The (1 0 0) surface of LiMnAs (P4/nmm, No. 129) (5.7 Å film) was studied in DFT-LDA (remark: not the ground state), where its work function equals 3.56 eV.
The (11-20) surface of MgCu3 (R-3m, No. 166) (4.1 Å film) was studied in GGA-PBEsol, where its work function equals 3.68 eV.
Experimentally, NiSi (Pnma) has a work function of 4.82 eV. The (0 0 1) surface of NiSi (Pmmn, No. 59) (4.7 Å film) was studied in r²SCAN, where its work function equals 4.59 eV.
The (1 0 0) surface of Ni6SiSe2 (I4mm, No. 107) (5.3 Å film) was studied in GGA-PBEsol, where its work function equals 4.78 eV.
The (10-10) surface of hexagonal Ta2N (P-31m, No. 162) (18.2 Å film) was studied in r²SCAN, where its work function equals 4.16 eV.
The (1 1 0) surface of YScN2 (P4/mmm, No. 123) (9.4 Å film) was studied in GGA-PBEsol, where its work function equals 3.18 eV.
The (1 0 0) surface of Ca4PSbO (I4mm, No. 107) (11.3 Å film) was studied in GGA-PBEsol, where its work function equals 3.06 eV.
The (0 1 0) surface of NbSb2 (C2/m, No. 12) (5.4 Å film) was studied in WC, where its work function equals 4.30 eV.
Within GGA-PBE, a (001) slab of CoSi (about 9 Å thick, with Ni for the outermost Co) is found to have a work function of 4.55 eV.
Within r²SCAN, the (1 0 1) surface of Cr2In (I4/mmm, No. 139) (8.6 Å film) is found to have a work function of 3.67 eV.
The (10-10) surface of RhB (P6_3/mmc, No. 194) (8.7 Å film) was studied in GGA-PBE, where its work function equals 4.35 eV.
The point defect Pb_In in a sheet of InGaSe2 (1 in 9) was studied in vdW-DF-C09 (remark: doubtful), where its work function equals 4.65 eV.
The (11-20) surface of TaNbC2 (P-6m2, No. 187) (7.4 Å film) was studied in BLYP, where its work function equals 3.58 eV.
Within optB86b-vdW, the (1 0 0) surface of VWSi4 (C2/m, No. 12) (15.7 Å film) is found to have a work function of 4.47 eV.
Within GGA-PBEsol, a two-dimensional crystal of Ta2NiSe5 is found to have a work function of 5.02 eV.
A sheet of Hf2P3I3 (Pm) (1 layer) was studied in GGA-PBE (remark: doubtful), where its work function equals 5.11 eV.